DFT results

[rev-vdW-DF2] the reaction CH2C(CH2)NH* → CH2C(CH2)N* + H* on Al-terminated NiAl(100) (remark: not checked against measurements): surface reaction energy ΔE, each adsorbate in its own cell = -0.67 eV
[rev-vdW-DF2] Ta(CH₃)(NH)Cl* → Ta(NH)Cl* + CH₃* on the N-terminated ε-TaN(101̄1) surface (remark: this method puts whole depositions too far uphill): surface reaction energy ΔE, each adsorbate in its own cell = 0.26 eV
[r2SCAN+rVV10//rev-vdW-DF2] dissociation of adsorbed CH₃CH into adsorbed CH₂CH and H on Si/Ti-terminated C54 TiSi₂(131) (a < b < c setting) (remark: not checked against measurements): surface reaction energy ΔE, each adsorbate in its own cell = 0.27 eV
[RPBE//r2SCAN+rVV10] Ge(111), with one H on each top Ge atom, etch step (*Ge)GeI3 → *GeI + GeI2(g) (GeI2 leaving; once the site has reacted with 2 HI), 1.25 nm² cell (remark: r2SCAN+rVV10 missed its lab check on desorption): ΔE to the separated products = -0.23 eV, energy change on desorption of the gaseous product = -0.16 eV
[optB88-vdW//rev-vdW-DF2] the reaction Rh(acac)(cod)* → Rh(CH3C(O)CHC(CH2)O)(cod)* + H* on Rh(100), acac: acetylacetonate, cod: 1,5-cyclooctadiene (remark: this method puts whole depositions too far uphill; a bond is so stretched that an adsorbate may be little more than its pieces): surface reaction energy ΔE, each adsorbate in its own cell = -0.28 eV
[RPBE//rev-vdW-DF2] the reaction Zn(C2H5)2* + WCl6* → Zn(C2H5)2Cl* + WCl5* on W(110) (remark: this method puts whole depositions too far uphill; a bond is so stretched that an adsorbate may be little more than its pieces): surface reaction energy ΔE, each adsorbate in its own cell = -1.98 eV
[rev-vdW-DF2//r2SCAN+rVV10] hydroxylated anatase TiO2(001), with 4.7 terminal OH per nm², reaction O-H* + O-Ti(OH)3* → (O)2Ti(OH)2* + H2O (condensation; following O-H* + TiCl4 → O-TiCl3* + HCl and then O-TiCl3* + H2O → O-TiCl2(OH)* + HCl and then O-TiCl2(OH)* + H2O → O-TiCl(OH)2* + HCl and then O-TiCl(OH)2* + H2O → O-Ti(OH)3* + HCl; the grafted Ti is bonded to two O of the surface), 1.28 nm² cell (remark: not checked against measurements): reaction energy including product desorption = 1.72 eV, reaction energy to the separated products at the best site found = 0.43 eV, reaction energy ΔE before by-product desorption, products adsorbed = 0.29 eV, ΔE_des of the gaseous product = 1.42 eV
[RPBE//rev-vdW-DF2] the reaction Al(CH3)I* → Al(CH3)* + I* on Al/Cu-terminated θ-CuAl2(101) (remark: this method puts whole depositions too far uphill): surface reaction energy ΔE, each adsorbate in its own cell = -0.19 eV
[PBE0-D3(BJ) on r2SCAN+rVV10 geometries] HfSiO₄ in non-crystalline form, reaction Si-O + HCl → Si-Cl + H-O of one molecule with one Si-O bond, attack at the Si of one SiO4 unit, 1.62 Å bond taken as typical, leaving O shared by 2 Si with a bridging angle of 138° (remark: the same calculation in r2SCAN+rVV10 missed its lab check on reaction energies; a learned potential made the glass; other bonds change too; the search is unsure in glasses with a metal; the attacked bond doesn't fully break): ΔE_rxn (vs. free molecule + empty glass, negative = favourable) = 1.44 eV
[optB88-vdW//rev-vdW-DF2] elementary step N₂H₄* + * → NH₂NH* + H* on Pt(111) (remark: not checked against measurements): surface reaction energy ΔE, each adsorbate in its own cell = 0.11 eV
[RPBE//rev-vdW-DF2] release of adsorbed cyclopentadienyl and SiCl₃ from cyclo[CH(SiCl₃)CHCHCHCH]* on Si-terminated ZrSi₂(021) (axis setting c < a < b) (remark: not checked against measurements): surface reaction energy ΔE, each adsorbate in its own cell = -0.34 eV
[rev-vdW-DF2] the reaction CHCCHC* → CCHCC* + H* on Si-terminated HfSi(210) (axes b < c < a) (remark: not checked against measurements): surface reaction energy ΔE, each adsorbate in its own cell = 0.54 eV